Computed values

crystal	system	theory	remark	result
Si₀.₅Ge₀.₅(100)(2×1) at 1 ML H coverage (one H on each dimer atom)	reaction Ge-H* + HfCl4 → Ge-HfCl3* + HCl, surface cell area 1.22 nm²	r2SCAN+rVV10	this method missed its lab check on barriers; one random arrangement of the alloy	activation barrier (from the adsorbed state) 1.45 eV; transition-state energy (relative to the separated reactants) 0.94 eV
H/Si(001)-(2×1)	reaction H* + H* → H2(g) (recombinative desorption) at facing atoms of two dimer rows (Si-H and Si-H), 2.36 nm² supercell	rev-vdW-DF2//r2SCAN+rVV10	r2SCAN+rVV10 missed its lab check on barriers	activation barrier 2.35 eV; reverse barrier (from the adsorbed products) 0.11 eV
hydroxylated α-cristobalite SiO₂(101) with 4.9 single silanols per nm²	reaction O-GaEt2* + NH3 → O-GaEt(NH2)* + C2H6 (co-reactant's ligand exchange; following O-H* + GaEt3 → O-GaEt2* + C2H6; the grafted Ga is bonded to one O and one OH of the surface), 1.63 nm² supercell	r2SCAN+rVV10	this method missed its lab check on barriers	activation barrier (from the adsorbed state) 1.15 eV; transition-state energy (relative to the separated reactants) 0.15 eV; reverse barrier (from the adsorbed products) 0.85 eV
a-Al₂O₃ with a surface OH coverage of 7.2 per nm²	reaction C5H10F3OSi* + H* → C5H11F3OSi at a full inhibitor layer of (dimethylamino)dimethyl(3,3,3-trifluoropropyl)silane (bound by SiMe2(C2H4CF3)(NMe2) + H* → SiC5H10F3* + C2H7N; 1.8 per nm²), surface cell area 1.11 nm²	optB88-vdW//r2SCAN+rVV10	r2SCAN+rVV10 missed its lab check on layers' densities and losses; one patch of a glass that a learned potential made; the slab has a lower form	activation barrier 1.29 eV; reaction energy (to the adsorbed products) 1.24 eV; reaction energy (to the separated products) 2.81 eV; desorption energy of the gaseous product 1.57 eV
Mo(110) with a (2×1) overlayer of 0.5 ML O in threefold hollow sites	reaction BuSH → SBu* + H* (by S-H scission, on the surface's metal atoms; BuSH = butanethiol), surface cell area 1.12 nm²	RPBE//r2SCAN+rVV10	r2SCAN+rVV10 missed its lab check on barriers	activation barrier (from the adsorbed state) 0.43 eV; transition-state energy (relative to the separated reactants) 0.46 eV
amorphous HfO2 with 6.7 OH per nm²	reaction [C6H6N]* + Hf(OtBu)4 → OtBu* + [C6H6N]Hf(OtBu)3 (Hf(OtBu)4 = tetrakis(tert-butoxo)hafnium) at a full inhibitor layer of aniline (bound by aniline + OH* → C6H6N* + H2O; 4.2 per nm²), less one molecule per cell,, 1.19 nm² cell	ωB97M-V//r2SCAN+rVV10	not checked against measurements; an unconfirmed saddle; crowded by its periodic images; one patch of a glass that a learned potential made	activation barrier (from the adsorbed state) 1.55 eV
Ge(100)-(2×1), with one OH and one H on each dimer, and every OH on the same side of the row	reaction O-H* + SiMe3(NMe2) → O-SiMe3* + HNMe2 (first ligand exchange), 1.28 nm² cell	ωB97M-V//r2SCAN+rVV10 with a CCSD(T) cluster correction	r2SCAN+rVV10 missed its lab check on barriers	activation barrier (from the adsorbed state) 0.69 eV; transition-state energy (relative to the separated reactants) -0.12 eV; reverse barrier (from the adsorbed products) 1.19 eV; overall barrier (largest rise from any state to a later one, desorption included) 0.69 eV
(0001) surface of β-Si₃N₄ terminated by NH₂ (6.0 nm⁻²) and NH (6.0 nm⁻²)	etch step (*N)2(*NH)SiBr + HF(g) + H2O(g) → (*N)2(*NH)SiF + HBr(g) + H2O(g) (HF replacing Br, with H2O as the proton's relay), cell area 1.50 nm²	RPBE//r2SCAN+rVV10	r2SCAN+rVV10 missed its lab check on barriers; a higher saddle may lie on the way; the saddle covers only part of the step	activation barrier (from the adsorbed state) 1.39 eV; transition-state energy (relative to the separated reactants) 0.70 eV; reverse barrier (from the adsorbed products) 1.63 eV
amorphous Si2N2O with 1.7 NH2, 3.4 OH and 3.4 NH per nm²	reaction NH2* + H2O2 → OOH* + NH3 (surface group's replacement), 1.18 nm² supercell	r2SCAN+rVV10	not checked against measurements; its edge-sharing tetrahedra may be unusually reactive; one patch of a glass that a learned potential made	activation barrier (from the adsorbed state) 0.65 eV; transition-state energy (relative to the separated reactants) -0.14 eV; reverse barrier (from an intermediate) 0.96 eV